DFT results

| crystal | space group | case | method | remark | result |
|---|---|---|---|---|---|
| ZnAg5CuO8 | Immm, No. 71 | - | GAM | - | volume per atom 16.3 Å3/atom |
| ZnCdGeO4 | Imma, No. 74 | Sb_Zn defect, 1-in-4 replacement | r²SCAN | doubtful | substitution energy 3.33 eV |